Computed values

* wurtzite AlN (P6_3mc): GW (G0W0 from PBEsol) calculated minimum direct energy gap 5.779 eV [measured: band gap = 6.2 eV (wurtzite, 298 K)]